formula; case; theory; remark; ¹⁷O C_Q [MHz]
low-density a-InGaZnO4 model with ρ = 5.24 g·cm⁻³; O atom (bonded to 1 In, 1 Ga and 1 Zn at 1.81 to 2.29 Å), undefected host, quenched structure no. 7; r2SCAN with semicore states; "such values missed their lab check; a learned potential made the glass"; 5.14